Computed values

## Nb5Si3 in P63/mcm, W substituting for Si, 5.56% W
r2SCAN results
length of lattice vector a: 7.550 Å
c: 5.275 Å
⟨d⟩ from the doped site to its 11 NNs: 2.791 Å
lattice volume change on a per-atom basis: 0.757 %

## Zr<sub>14</sub>VNi<sub>12</sub>Al<sub>3</sub> in P4/m
PBEsol results
length of lattice vector a: 7.081 Å
c: 9.782 Å

## Sr<sub>2</sub>Pd<sub>4</sub>Zn<sub>5</sub> in Fmmm
r2SCAN results
length of lattice vector a: 5.531 Å
lattice parameter b: 9.794 Å
c: 15.84 Å

## open-framework Si (Si24), substitutional Bi (site 1 of 3), 1 in every 60 substituted
r2SCAN results
length of lattice vector a: 3.863 Å
lattice parameter b: 10.75 Å
c: 12.68 Å
⟨d⟩ from the doped site to its 4 NNs: 2.661 Å
lattice volume change on a per-atom basis: 1.107 %